Computed values

AMSET (on r2SCAN's bands) gives CrVO4-type indium phosphate [Cmcm, #63] (wavelength: 150, thickness: 2000, diameter: 80, bias: 5, gap: HSE06, bands: semilocal) a μ_e in the photodiode of 49.1 cm2/V·s and a μ_p in the photodiode of 5.8 cm2/V·s.